Computed values

With GGA-PBEsol, we obtain for HgPb2Se2Te in P-3m1 (remark: doubtful: the cell is unstable against strain in DFT) an elastic constant C11 of 63.34 GPa, an elastic constant C12 of 56.50 GPa, an elastic constant C13 of 45.08 GPa, an elastic constant C33 of 71.10 GPa and an elastic constant C44 of 2.04 GPa.

With HSE, we obtain for SnMn2S4 in Cmmm ([010], [100] shear strain component = +0.75%) a magnetic moment per atom of 0.00 μB per atom.

With HSE, we obtain for Ga2WTi5 in I4/mmm a computed VBM–CBM gap of 0.00 eV.

With r²SCAN, we obtain for PtCo3GeSi3 in R3 a V/N of 11.8 Å3/atom.

Calculations on VCsOCl4 in C2 with r2SCAN+D3(BJ)-ATM (remark: doubtful) yield a direction-averaged hole mass m_h (harmonic mean) of 3.950 m_e.

Calculations on CoN in F-43m with HSE yield a V/N of 9.2 Å3/atom.

Calculations on CaSrTe6 in P-4 with r2SCAN+SOC yield a computed minimum direct band gap of 0.922 eV.

Calculations on MgZn4SeS2Te2 in Cm with r²SCAN yield a maximum zone-centre vibrational frequency of the computational cell of 337.5 cm-1 and a mixing energy relative to MgZn4Se3Te2 and MgZn4S3Te2 in the Cm structure of -5.863 meV/atom.